DFT results

| Formula | Space group | Case | Method | Remark | E<sub>surf</sub> [J m-2] | experimental value |
|---|---|---|---|---|---|---|
| Rh8Pd | I4/mmm | (100) surface, 8.0 Å film | HSE06 hybrid DFT | doubtful: it includes the strain energy of another functional's geometry | 2.48 | - |
| ScAu<sub>8</sub>Ga<sub>2</sub>(001) surface | P-1, No. 2 | 14.8 Å film | r2SCAN meta-GGA | doubtful: it includes the strain energy of another functional's geometry | 0.71 | - |
| LaRhSn<sub>2</sub>(001) surface | Cmcm, No. 63 | 6.9 Å film | r2SCAN+SOC | doubtful: it includes the strain energy of another functional's geometry | 1.00 | - |
| Al2B2P3Sb | R3m | (11-20) surface, 7.3 Å film | HSE06 hybrid DFT | doubtful: it includes the strain energy of another functional's geometry | 0.84 | - |
| Zr<sub>2</sub>NbCN<sub>2</sub>(11-20) surface | P-3m1, No. 164 | 9.6 Å film | GGA-PBEsol | - | 2.83 | - |
| CrMn<sub>2</sub>Ni(110) surface | Fm-3m, No. 225 | 6.0 Å film | GGA-PBEsol | doubtful | 2.41 | - |
| Ba<sub>2</sub>HgAsSb(010) surface | P2<sub>1</sub>/m, No. 11 | 9.4 Å film | GGA-PBEsol | - | 0.60 | - |
| MgZrPdZn(110) surface | F-43m, No. 216 | 18.3 Å film | HSE06 hybrid DFT | doubtful: it includes the strain energy of another functional's geometry | 1.49 | - |
| Co<sub>4</sub>NiCu(11-20) surface | P3m1, No. 156 | 3.7 Å film | GGA-PBEsol | - | 2.75 | - |
| magnesium oxide(11-20) surface | P6<sub>3</sub>mc, No. 186 | 4.9 Å film | SevenNet-l3i5 (machine-learned potential) | - | 1.30 | MgO (phase not stated): surface energy = 1.2 J/m² (single crystal, effective cleavage initiation energy, approximate mean, precracked and tested at 77 K, double-cantilever beam cleavage) |
| BaV<sub>2</sub>F<sub>6</sub>(11-20) surface | P-31m, No. 162 | 5.5 Å film | r2SCAN meta-GGA | not the ground state | 0.65 | - |
| holmium dodecaboride(001) surface | Fm-3m, No. 225 | 7.4 Å film | PBEsol+U | doubtful: the run may have ended in a false, metastable or unconverged electronic or spin state | 4.36 | - |
| Zr4TiIn5 | P4/mmm | (110) surface, 6.5 Å film | r2SCAN+SOC | doubtful: it includes the strain energy of another functional's geometry | 1.36 | - |
| BaTiO3 | C2/m | (001) surface, 12.1 Å film | HISS | doubtful: it includes the strain energy of another functional's geometry | 0.72 | - |
| K<sub>2</sub>PdS<sub>2</sub>(100) surface | Immm, No. 71 | 5.4 Å film | DFT-LDA | doubtful: it includes the strain energy of another functional's geometry | 0.99 | - |
| BaAg<sub>2</sub>SiS<sub>2</sub>Te<sub>2</sub>(100) surface | C2, No. 5 | 7.1 Å film | HSE06 hybrid DFT | - | 0.16 | - |
| Cu<sub>8</sub>Se(100) surface | I4/mmm, No. 139 | 7.8 Å film | DFT-LDA | doubtful: it includes the strain energy of another functional's geometry | 1.88 | - |
| BaAg2BSe4 | I-42m | (100) surface, 13.6 Å film | GGA-PBEsol | - | 0.42 | - |
| Fe2Al | I4/mmm | (100) surface, 5.7 Å film | r2SCAN meta-GGA | - | 2.28 | - |
| CdHgZn<sub>2</sub>Te<sub>4</sub>(010) surface | Cm, No. 8 | 8.8 Å film | HSE06 hybrid DFT | - | 0.17 | - |
| InGa<sub>3</sub>N<sub>3</sub>As(010) surface | Cm, No. 8 | 5.2 Å film | HISS | doubtful: it includes the strain energy of another functional's geometry | 0.77 | - |
| BaInGe(11-20) surface | P3m1, No. 156 | 6.8 Å film | r2SCAN meta-GGA | - | 0.64 | - |
| L10 VIr(101) surface | - | 13.1 Å film | GGA-PBEsol | - | 2.54 | - |
| Sc<sub>3</sub>IrGa<sub>5</sub>(10-10) surface | P-62m, No. 189 | 11.4 Å film | HISS | doubtful: it includes the strain energy of another functional's geometry | 1.70 | - |
| HgZn<sub>3</sub>Te<sub>4</sub>(010) surface | Cm, No. 8 | 4.4 Å film | GGA-PBEsol | - | 0.23 | - |
| NiCu<sub>2</sub>Zn<sub>3</sub>(110) surface | P4/mmm, No. 123 | 5.6 Å film | r2SCAN meta-GGA | - | 1.54 | - |
| Ti<sub>3</sub>Cu<sub>4</sub>Al<sub>2</sub>(11-20) surface | P-3m1, No. 164 | 6.4 Å film | EAM (force field) | - | 1.37 | - |
| Ta<sub>5</sub>NbW<sub>6</sub>(001) surface | Immm, No. 71 | 13.6 Å film | DFT-LDA | doubtful: it includes the strain energy of another functional's geometry | 3.50 | - |
| CuZn<sub>2</sub>Al(100) surface | Pmmn, No. 59 | 4.3 Å film | MACE-MPA-0 (machine-learned potential) | - | 0.64 | - |
| CdSn<sub>2</sub>Te<sub>3</sub>(100) surface | I4/mmm, No. 139 | 8.8 Å film | WC | doubtful: it includes the strain energy of another functional's geometry | 0.34 | - |
| In5Se | Cm | (010) surface, 3.8 Å film | GGA-PBEsol | doubtful: the cells may differ in a second way, such as a distortion that only some of them made, so their differences needn't come from the stated change | 0.44 | - |
| ZrTiCoPd(110) surface | P4mm, No. 99 | 4.2 Å film | HISS | doubtful: it includes the strain energy of another functional's geometry | 1.74 | - |